Simulation summary

* a-In-Mg-O (In:Mg = 5:1) containing an H_i defect, mean over samples, Fermi level at the conduction band minimum, against ½H$_{2}$: HISS (remark: a learned potential made the glass; the activation energy is too high, to judge by measurements on In-Ga-Zn oxides) lowest formation energy plus long-range migration barrier (charge +1) 0.20 eV
* interstitial H in amorphous Ga-Zn oxide (Ga:Zn = 1:2), 156-atom sample no. 5, Fermi level at the conduction band minimum, against ½H2: r2SCAN meta-GGA (remark: a learned potential made the glass; the activation energy is too high, to judge by measurements) lowest formation energy plus long-range migration barrier (charge +1) 0.51 eV
* interstitial H in a non-crystalline In-Ga-Zn mixed oxide (In:Ga:Zn = 10:1:1 by moles of metal), 177-atom model no. 6, E$_{F}$ = E$_{CBM}$, chemical potential from ½H$_{2}$: r2SCAN meta-GGA (remark: a learned potential made the glass; the activation energy is too high, to judge by measurements) lowest formation energy plus long-range migration barrier (charge +1) -0.45 eV
* a-In-Ga-O (In:Ga = 2:1) containing an H_i defect, 180-atom model no. 3, E$_{F}$ = E$_{CBM}$, chemical potential from ½H$_{2}$: DD-PBE0 (remark: a learned potential made the glass; the activation energy is too high, to judge by measurements) lowest formation energy plus long-range migration barrier (charge +1) 0.27 eV
* interstitial H in amorphous InGaZnO4 of low density (5.53 g/cm³), 168-atom sample no. 5, Fermi level at the conduction band minimum, against ½H2: r2SCAN meta-GGA (remark: a learned potential made the glass; the activation energy is too high, to judge by measurements) lowest formation energy plus long-range migration barrier (charge +1) 0.01 eV
* a-Ga-Zn-O (Ga:Zn = 1:1) containing an H_i defect, 162-atom model no. 2, E$_{F}$ = E$_{CBM}$, chemical potential from ½H$_{2}$: HSE06 (relaxed in HSE06) (remark: a learned potential made the glass; the activation energy is too high, to judge by measurements) lowest formation energy plus long-range migration barrier (charge +1) 0.83 eV
* a-In-Zn-O (In:Zn = 1:3) containing an H_i defect, 153-atom model no. 2, E$_{F}$ = E$_{CBM}$, chemical potential from ½H$_{2}$: HSE06 hybrid DFT (remark: a learned potential made the glass; the activation energy is too high, to judge by measurements) lowest formation energy plus long-range migration barrier (charge +1) 0.07 eV
* interstitial H in a non-crystalline In-Ga-Zn mixed oxide (In:Ga:Zn = 1:2:1 by moles of metal), mean over samples, Fermi level at the conduction band minimum, against ½H$_{2}$: HSE06 (relaxed in HSE06) (remark: a learned potential made the glass; the activation energy is too high, to judge by measurements) lowest formation energy plus long-range migration barrier (charge +1) 0.45 eV
* a-In-Sn-O (In:Sn = 9:1) containing an H_i defect, 153-atom model no. 3, E$_{F}$ = E$_{CBM}$, chemical potential from ½H$_{2}$: HISS (remark: a learned potential made the glass; the activation energy is too high, to judge by measurements on In-Ga-Zn oxides) lowest formation energy plus long-range migration barrier (charge +1) 0.19 eV
* a-In-Si-O (In:Si = 14:1) containing an H_i defect, 152-atom model no. 5, E$_{F}$ = E$_{CBM}$, chemical potential from ½H$_{2}$: HSE06 hybrid DFT (remark: a learned potential made the glass; the activation energy is too high, to judge by measurements on In-Ga-Zn oxides) lowest formation energy plus long-range migration barrier (charge +1) -0.32 eV
* hydrogen interstitial (H_i) in amorphous In$_{2}$O$_{3}$, 180-atom model no. 2, E$_{F}$ = E$_{CBM}$, chemical potential from ½H$_{2}$: HISS (remark: a learned potential made the glass; the activation energy is too high, to judge by measurements) lowest formation energy plus long-range migration barrier (charge +1) -0.08 eV
* interstitial H in a non-crystalline In-Sn-Zn mixed oxide (In:Sn:Zn = 4:1:1 by moles of metal), 150-atom model no. 2, E$_{F}$ = E$_{CBM}$, chemical potential from ½H$_{2}$: HSE06 (relaxed in HSE06) (remark: a learned potential made the glass; the activation energy is too high, to judge by measurements on In-Ga-Zn oxides) lowest formation energy plus long-range migration barrier (charge +1) -0.37 eV
* interstitial H in a non-crystalline In-Ga-Zn mixed oxide (In:Ga:Zn = 5:1:3 by moles of metal), 168-atom model no. 4, E$_{F}$ = E$_{CBM}$, chemical potential from ½H$_{2}$: DD-PBE0 (remark: a learned potential made the glass; the activation energy is too high, to judge by measurements) lowest formation energy plus long-range migration barrier (charge +1) 0.17 eV
* interstitial H in a non-crystalline In-Si-Zn mixed oxide (In:Si:Zn = 3:1:2 by moles of metal), 145-atom model no. 3, E$_{F}$ = E$_{CBM}$, chemical potential from ½H$_{2}$: r2SCAN meta-GGA (remark: a learned potential made the glass; the activation energy is too high, to judge by measurements on In-Ga-Zn oxides) lowest formation energy plus long-range migration barrier (charge +1) 0.07 eV